Ca2LaInS4 (space group P2/m), -1.2% biaxial strain in the (001) plane; PET-OMat-S (machine-learned potential); volume 25.4 Å³ per atom
Ga8Se5S3 (space group P3m1, no. 156), at p = 1 GPa; rVV10; volume 23.7 Å³ per atom